We ran PET-OMat-S (machine-learned potential) on tetragonal Ni₄ZnAl₃ (space group P4/mmm) and found that its volume is 12 Å³/atom. We ran r²SCAN on orthorhombic Al₃BAs₄ (space group Amm2) and found that its volume is 21 Å³/atom. When tetragonal CaPd₂As₄ (space group I4/mmm) is calculated with PET-MAD-S 1.6 (machine-learned potential), the volume is 23 Å³/atom. When hexagonal IrCuAl₂ (space group P-6m2) is calculated with PBEsol, the volume is 14 Å³/atom. We ran WC on cubic NaLaAuP (space group F-43m) and found that its volume is 22 Å³/atom. When monoclinic LaHTeS (space group Pm) is calculated with MACE-MPA-0 (machine-learned potential), the volume is 27 Å³/atom. When monoclinic ordered InAl₀.₅Ga₀.₅O₃ (space group Cm) is calculated with r²SCAN+D3(BJ), the volume is 12 Å³/atom. When monoclinic Au₂HgSiS₃Te (space group Cm) (biaxially strained by +0.75% in the (001) plane) is calculated with B3PW91, the volume is 27 Å³/atom.